DFT results

Calculations on an O atom (bonded to 1 In, 1 Ga and 1 Zn at 2.01 to 2.12 Å) in non-crystalline InGaZnO4 formed by cooling at 270 kelvin per picosecond (pristine structure from quench run 3) with r2SCAN (remark: such values missed their lab check; a learned potential made the glass) yield a C_Q(¹⁷O) of 3.10 MHz and a η (EFG) of 0.15.
Calculations on an O atom (bonded to 2 In and 1 Ga; 2.87 Å from the defect) at an O vacancy (charge +2; the missing O was bonded to 3 In and 1 Zn; nearest metals In at 2.2 Å, In at 2.6 Å, Zn at 2.7 Å, In at 2.7 Å and In at 3.3 Å) in amorphous In-Ga-Zn oxide (In:Ga:Zn = 2:1:1) with HSE06 on r2SCAN geometries (remark: such values missed their lab check; a learned potential made the glass; includes a lasting rearrangement of the glass) yield a C_Q(¹⁷O) of 3.69 MHz.